First-principles data

PBEsol ΔSCF on r²SCAN+rVV10 geometries run on SiO2 (amorphous, 4.1 surface F per nm²), Hf atom (bonded to 4 O, and to O of the surface) of intact adsorbed Hf(OMe)4, coverage 0.69 per nm² (remark: its lab check passed, but had no case like this; one small patch, and a learned potential made the glass; the surface is metastable, as it has a lower form; its calibration, in a metal, may not carry over; at best metastable, as a reacted form is lower; less sure for a transition metal in a compound) finished: Hf 4f7/2 core-level binding energy (CLBE, from the surface's pre-adsorption vacuum level, aligned to one measured peak) = 22.14 eV
HSE06 ΔSCF on r²SCAN+rVV10 geometries run on bare monoclinic HfO2(001), surface Hf atom (bonded to 5 O, and to Cl of the adsorbate; 0.9 Å below the adsorbate-free surface's top heavy atom; one of 2 alike) beside intact adsorbed AlCl3, coverage 0.95 per nm² (remark: its lab check passed, but had no case like this; the surface is metastable, as it has a lower form; its calibration, in a metal, may not carry over; at best metastable, as a reacted form is lower; less sure for a transition metal in a compound) finished: Hf 4f7/2 core-level binding energy (CLBE, from the surface's pre-adsorption vacuum level, aligned to one measured peak) = 22.28 eV
r²SCAN ΔSCF on r²SCAN+rVV10 geometries run on pristine anatase TiO2(101), Hf atom (bonded to 4 I, and to 2 O of the surface) of intact adsorbed HfI4, coverage 0.86 per nm² (remark: its lab check passed, but had no case like this; its calibration, in a metal, may not carry over; less sure for a transition metal in a compound) finished: Hf 4f7/2 core-level binding energy (CLBE, from the surface's pre-adsorption vacuum level, aligned to one measured peak) = 22.03 eV
r²SCAN ΔSCF on r²SCAN+rVV10 geometries run on GaN(10-10), with one OH on each top Ga and one H on each top N, Hf atom (in C8H25HfN4; bonded to 4 N, and to 2 O of the surface) of reacted Hf(NMe2)4 (split into C6H18HfN3 (on O) and C2H7N (with H from the slab, with no bond to the surface)), coverage 1.01 per nm² (remark: its lab check passed, but had no case like this; its calibration, in a metal, may not carry over; other products may be lower; less sure for a transition metal in a compound) finished: Hf 4f7/2 core-level binding energy (CLBE, from the surface's pre-adsorption vacuum level, aligned to one measured peak) = 19.75 eV